| compound | symmetry | system | theory | remark | result |
|---|---|---|---|---|---|
| tetragonal zircon BiVO4 | I41/amd | Si on V's site | r2SCAN with HSE06 band edges | further charges may be stable | ZPL (e⁻ capture at q = 0) 3.36 eV; lattice reorganization energy λ (e⁻ capture, initial q = 0) 1.37 eV; avg. phonon energy (e⁻ capture at q = 0) 55 meV; lower bound on the electron–phonon coupling strength (Huang–Rhys S) for electron capture at defect charge 0 24.8; classical barrier height E$_b$ for radiationless electron capture at defect charge 0 0.72 eV; emission maximum assuming radiative electron capture by a center of charge 0 1.99 eV |
| trigonal AgScP$_2$S$_6$ | P$\bar{3}$1c | P vacancy (VP) | r2SCAN+rVV10 with HSE06 band edges | - | E$_{ZPL}$ (hole capture, initial charge 0) 1.49 eV; lattice reorganization energy λ (h⁺ capture, initial q = 0) 0.95 eV; average vibrational quantum for hole capture by a center of charge 0 18 meV; lower limit of the Huang-Rhys parameter for hole capture at q = 0 53.6; classical barrier for nonradiative hole capture in charge state 0 0.07 eV |
| tetragonal AgMg$_2$GaS$_4$ | I$\bar{4}$2m | Li-for-Mg substitution (LiMg) | r2SCAN with HSE06 band edges | further charges may be stable | ZPL (e⁻ capture at q = 0) 2.42 eV; lattice reorganization energy λ (e⁻ capture, initial q = 0) 0.31 eV; avg. phonon energy (e⁻ capture at q = 0) 34 meV; lower bound on the electron–phonon coupling strength (Huang–Rhys S) for electron capture at defect charge 0 9.0; classical barrier height E$_b$ for radiationless electron capture at defect charge 0 3.61 eV; emission maximum assuming radiative electron capture by a center of charge 0 2.11 eV |
| chalcopyrite Ga2AsP | I-42d | Cr on Ga's site | r2SCAN with HSE06 band edges | - | ZPL (e⁻ capture at q = 0) 1.04 eV; lattice reorganization energy λ (e⁻ capture, initial q = 0) 0.19 eV; avg. phonon energy (e⁻ capture at q = 0) 24 meV; lower bound on the electron–phonon coupling strength (Huang–Rhys S) for electron capture at defect charge 0 7.9; classical barrier height E$_b$ for radiationless electron capture at defect charge 0 0.94 eV; emission maximum assuming radiative electron capture by a center of charge 0 0.85 eV |